First-principles data

Crystal  Method  Remark  Result
TiC on nitride planes Al·Al·Al·Al·Al·Al·Al·Al·Al·Al·Al·Al·Al·Al on GaN at −0.4% strain, In in channel plane 2  DFT (PBEsol)  planes in order from the GaN  sheet carrier concentration 22.5 10¹²/cm²; average potential barrier height 2.14 eV; minimum intralayer buckling δ$_{min}$ of the nitride planes 0.57 Å; 2DEG depth 3.60 Å; intersubband energy separation ΔE 0.876 eV
AlN/GaN heterojunction at +0% strain with TiN as the gate, a 7 ML barrier and In in atomic plane 6 of the channel  Ours   (LDA)  planes in order from the GaN  sheet carrier concentration 9.08 10¹²/cm²; minimum intralayer buckling δ$_{min}$ of the nitride planes 0.55 Å; 2DEG depth 11.9 Å